alpha-lead orthovanadate [C2] / a switching path (energies and Berry phases in r2SCAN+U) / intrinsic coercive electric field Ec: 8.4 MV/cm
RbLu7Ga6Si2O24 [C2] / r2SCANh / high-frequency relative permittivity: 3.22 / lowest optical phonon frequency ω_opt(Γ): 32 cm⁻¹ / ω_max(Γ) with LO–TO splitting: 1085 cm⁻¹
AsP7 [R3] / DFT-HSE06 / enthalpy of formation: 0.06 eV/atom
Ag1 Al1 As4 Si2 [I-4] / DFT-HSE06 / average volume per atom: 22.3 Å3/atom
YLF [I41/amd] / DFT-r2SCAN / modulus of rigidity: 29 GPa / elastic modulus (E): 79 GPa; vs experiment: LiYF4 (I41/a): shear modulus 32 GPa, Young's modulus 75 GPa
RbLaIn4I8 [Pnnm] / r2SCAN+rVV10 / magnetization M: 0.00 μ_B/atom
fcc thulium / DFT-r2SCAN (remark: 4f moments left out) / magnetization M: 0.00 μ_B/atom; vs experiment: Tm (P63/mmc): saturation moment per atom 7.14 μB
C1 In2 S2 Ta2 [R-3m] / vdW-DF3-opt2 / enthalpy of formation: -0.73 eV/atom